Simulation summary

* aqueous conversion of [Ce(C4H5O6)(H2O)6]²⁺ (square antiprismatic, doublet, ligand bound by 1 alcohol OH and 1 carboxyl O, protonated at alcohol O, carboxyl O and coordinated alcohol O) to [Ce(C4H5O6)(H2O)6]²⁺ (capped square antiprismatic, doublet, ligand bound by 2 alcohol OH and 1 carboxyl O, protonated at carboxyl O and coordinated alcohol O ×2), ligand, in any protonation state: L-tartrate: PBE0-D3(BJ)/SMD//B3LYP-D4 with no outer waters (remark: not checked against measurements) standard free energy change ΔG° at 25 °C 10.0 kJ mol⁻¹